[HSE06 hybrid DFT] ordered WTe1.25S0.75 (space group No. 8) (remark: doubtful: it includes the strain energy of another functional's geometry): formation energy = -0.38 eV/atom
[HSE06 hybrid DFT] BiIn2Pd4Zr4Sb (space group No. 82), biaxial ε_∥ = +1.5%, (001) plane: theoretical band gap = 0.56 eV
[r2SCAN meta-GGA] Ga2Cu2La (space group No. 129): formation energy = -0.48 eV/atom
[EAM (force field)] CuAu3 (space group No. 59): elastic Debye temperature θ_D = 133.1 K
[r2SCAN+SOC] AlPt7 (space group No. 225): cell volume per atom = 15.1 Å^3/atom
[r2SCAN meta-GGA] Cu3Ag3Sn2Sb2 (space group Pm): cell volume per atom = 19.5 Å^3/atom
[HSE06 hybrid DFT] Al4PtIr3 (space group No. 166): DOS near E_F (about ±0.2 eV) = 0.512 states/eV per atom
[r2SCAN+D3(BJ)] CO2-III (space group No. 64), P = 8 GPa: m_h* (harmonic average over directions) = 1.954 m₀
[PET-OMat-S (machine-learned potential)] LiGe2 (space group No. 166): cell volume per atom = 19.9 Å^3/atom
[r2SCAN+D3(BJ)] 1T-HfS2 (space group P-3m1): formation energy = -1.90 eV/atom
[MACE-MPA-0 (machine-learned potential)] WZrCSi (space group No. 160): K_0 = 128 GPa
[SevenNet-0+D3(BJ) (machine-learned potential)] CH8N4O4Te (space group No. 2), biaxial ε_∥ = -2%, (100) plane: cell volume per atom = 9.3 Å^3/atom
[MACE-MPA-0 (machine-learned potential)] Pb2MgCaP4 (space group No. 39): formation energy = -0.13 eV/atom
[HISS] Ca2NiN2 (space group C2/m), -0.5% uniaxial strain along [010] (remark: doubtful): theoretical direct band gap = 0.880 eV
[r2SCAN meta-GGA] AlPtLaO6 (space group No. 149), biaxial ε_∥ = -1%, (10-10) plane: c-axis lattice parameter = 5.161 Å, crystallographic density D_x = 6.595 g cm⁻³, mean nearest-neighbour (NN) spacing = 1.956 Å, minimum first-shell distance around La = 2.407 Å, largest La–ligand distance in the first coordination shell = 2.429 Å, strain perpendicular to the (10-10) plane = 0.952 %
[r2SCAN meta-GGA] H-type La2Si2O7 (space group No. 2), uniaxial strain ε = -1.5% along [010]: largest Si–ligand distance in the first coordination shell = 1.668 Å, average strain perpendicular to the loading direction = 0.217 %